Task: estimate the LAK on r²SCAN geometries result for an O atom (bonded to 1 Ga and 3 Zn; 2.64 Å from the defect) at interstitial H (charge -1; as H on metal; nearest metals Zn at 1.7 Å, Zn at 1.7 Å, Ga at 2.2 Å, In at 2.8 Å and In at 3.0 Å) in amorphous InGaZnO4 (remark: such values missed their lab check; a learned potential made the glass; usually not the lowest form at this charge).
Answer: oxygen-17 quadrupolar coupling C_Q 2.27 MHz

Task: estimate the HSE06 on r²SCAN geometries result for an O atom (bonded to 2 In and 1 Ga; 3.20 Å from the defect) at interstitial H (charge -1; as H on metal; nearest metals In at 1.9 Å, In at 2.0 Å, Ga at 2.8 Å, In at 3.0 Å and In at 3.1 Å) in amorphous In-Ga-Zn-O (In:Ga:Zn = 4:1:1) (remark: such values missed their lab check; a learned potential made the glass; usually not the lowest form at this charge).
Answer: oxygen-17 quadrupolar coupling C_Q 5.45 MHz

Q: What does HSE06 on r²SCAN geometries give for an O atom (bonded to 3 In and 1 Zn; 2.81 Å from the defect) at an O vacancy holding one H (charge +1; as H on metal; the missing O was bonded to 4 In; nearest metals In at 2.1 Å, In at 2.3 Å, In at 2.3 Å, In at 2.5 Å and Ga at 3.5 Å) in amorphous In-Ga-Zn-O (In:Ga:Zn = 3:1:2) (remark: such values missed their lab check; a learned potential made the glass)?
A: The oxygen-17 quadrupolar coupling C_Q is 4.04 MHz.

Q: What does LAK on r²SCAN geometries give for an O atom (bonded to 4 Zn; 3.67 Å from the defect) at an O vacancy (charge +2; the missing O was bonded to 1 Ga and 2 Zn; nearest metals Zn at 2.3 Å, Zn at 2.6 Å, Zn at 2.7 Å, Zn at 2.7 Å and Ga at 3.1 Å) in Ga-Zn-O in the amorphous phase (Ga:Zn at. ratio 1:5) (remark: such values missed their lab check; a learned potential made the glass; includes a lasting rearrangement of the glass)?
A: The oxygen-17 quadrupolar coupling C_Q is 2.13 MHz.